| Crystal | Symmetry | Case | Theory | Remark | Result | measured |
|---|---|---|---|---|---|---|
| BiCuIn₂Sn | P3m1, #156 | - | OFR2 | - | volume 25.0 Å³/atom | - |
| ordered Ta₀.₅Nb₀.₅MoC | P3m1, #156 | - | LDA+SOC | doubtful: it includes the strain energy of another functional's geometry | formation energy -0.38 eV/atom | - |
| Cu₂HgPbS₄ | I4̄2m, #121 | external pressure of 3 GPa | r2SCAN meta-GGA | - | density of states within about 0.2 eV of the Fermi level 0.198 states/eV per atom | - |
| AuGeMgSiSr | C222₁, #20 | - | AM05 | doubtful: it includes the strain energy of another functional's geometry | formation energy -0.54 eV/atom | - |
| rock-salt sodium bromide | - | +2% strain along [110], no Poisson relaxation | DFT-LDA | - | calculated smallest direct gap 3.951 eV | unstrained NaBr (NaCl structure, Fm-3m): band gap = 7.5 eV |
| H2InIBr4 | P1 | - | HSE06+D3(BJ) | - | formation energy -0.69 eV/atom | - |
| AuHf | P4/nmm, #129 | - | HSE06 hybrid DFT | - | lowest optical phonon at the zone centre (negative if imaginary) 98.36 cm⁻¹ | - |
| ordered HgSe₀.₇₅Te₀.₂₅ | R3m, #160 | biaxial ε∥ = -1.2%, (112̄0) plane | r2SCAN meta-GGA | - | energy relative to the unstrained cell 1.853 meV/atom; mean in-plane stress, positive in tension -0.819 GPa | - |
| Sc3As2S | P-3m1 | - | SevenNet-l3i5 (machine-learned potential) | without LO-TO splitting | highest zone-center phonon frequency 254 cm-1 | - |
| BaCdAu2Zn | F222 | - | DFT (PBEsol) | doubtful: it relaxed to a cell whose proportions differ from the given one's by over 8% | lowest optical phonon at the zone centre (negative if imaginary) 48.70 cm⁻¹ | - |
| ordered Ga₀.₂₅Al₀.₇₅P₀.₇₅Sb₀.₂₅ | Cm, #8 | external pressure of 4 GPa | DFT (PBEsol) | - | volume 21.3 Å³/atom | - |
| tetragonal scheelite BVO | - | - | MS1 | - | calculated smallest direct gap 2.395 eV | - |